Calculated properties

La3NiCu3 in Imm2 was studied in r²SCAN, where its volume per atom equals 22.9 Å³/atom.
Within r²SCAN, CeTcPH in P4/nmm is found to have a mean Bader atomic volume of cerium of 19.9 Å^3, a mean Bader atomic volume of technetium of 15.6 Å^3, a mean Bader atomic volume of phosphorus of 19.0 Å^3 and a mean Bader atomic volume of hydrogen of 8.5 Å^3.
Within r²SCAN, Pt$_{8}$SiB$_{2}$ in C2/m is found to have an incompressibility of 211 GPa.
In$_{3}$CrCl$_{6}$ in R$\bar{3}$c was studied in r2SCAN+U+rVV10, where its mean atoms-in-molecules (AIM) charge on In equals 0.83 e, its mean atoms-in-molecules (AIM) charge on Cr equals 1.64 e and its mean atoms-in-molecules (AIM) charge on Cl equals -0.69 e.
Ta$_{2}$SiC in P6$_{3}$/mmc was studied in r²SCAN, where its calculated energy band gap equals 0.00 eV.
Within r²SCAN, MgCo$_{6}$Ga$_{6}$ in Immm is found to have a cobalt 3d occupation number per atom of 7.8, an E$_{F}$-referenced center of mass of the occupied Co 3d partial DOS of -2.72 eV, a gallium 4s occupation number per atom of 1.2, an E$_{F}$-referenced center of mass of the occupied Ga 4s partial DOS of -6.87 eV, a gallium 4p occupation number per atom of 2.5 and an E$_{F}$-referenced center of mass of the occupied Ga 4p partial DOS of -4.02 eV.
Sc3PdSi3 in C2/m was studied in r²SCAN, where its real part of the relative permittivity at 633 nm equals 5.0 and its imaginary relative permittivity (2nk) at 633 nm equals 17.
Na$_{2}$Cr$_{2}$AsS$_{6}$ in C2/m was studied in r²SCAN, where its volume per atom equals 19.6 Å³/atom.
VSbSe in C2/m was studied in r2SCAN+rVV10, where its mean atoms-in-molecules (AIM) charge on V equals 1.16 e, its mean atoms-in-molecules (AIM) charge on Sb equals -0.32 e and its mean atoms-in-molecules (AIM) charge on Se equals -0.84 e.
Within r²SCAN, ScMgIr$_{2}$Ga$_{2}$ in P$\bar{3}$m1 is found to have a mean atoms-in-molecules (AIM) charge on Sc of 1.59 e, a mean atoms-in-molecules (AIM) charge on Mg of 1.61 e, a mean atoms-in-molecules (AIM) charge on Ir of -1.81 e and a mean atoms-in-molecules (AIM) charge on Ga of 0.21 e.
Within r²SCAN, Ti4InC2Te in P-6m2 is found to have a stiffness matrix element C$_{11}$ of 281 GPa, a stiffness matrix element C$_{12}$ of 76.1 GPa, a stiffness matrix element C$_{13}$ of 68.5 GPa, a stiffness matrix element C$_{33}$ of 262 GPa and a stiffness matrix element C$_{44}$ of 95.8 GPa.
Within r²SCAN, KGdMo2O8 in P-1 is found to have a mean Bader atomic volume of potassium of 19.0 Å^3, a mean Bader atomic volume of gadolinium of 14.1 Å^3, a mean Bader atomic volume of molybdenum of 10.0 Å^3 and a mean Bader atomic volume of oxygen of 15.0 Å^3.
ZnGa$_{2}$GeN$_{4}$ in I$\bar{4}$2m was studied in r²SCAN, where its incompressibility equals 192 GPa.
Sc$_{3}$S$_{4}$ in C2/m was studied in r²SCAN, where its spectral extent of optical hyperbolicity equals 0.02 eV and its average interband ε₂ between 800 and 2500 nm equals 3.5.
Within HSE, Sr$_{2}$La$_{2}$CuMnO$_{8}$ in C2/m is found to have a calculated energy band gap of 1.55 eV.
margarosanite (Ca$_{2}$PbSi$_{3}$O$_{9}$) was studied in HSE, where its calculated E$_{g}$^dir equals 5.78 eV, its calculated electronic band gap E$_{g}$ with SOC included equals 5.44 eV and its calculated minimum direct band gap with spin-orbit coupling equals 5.44 eV.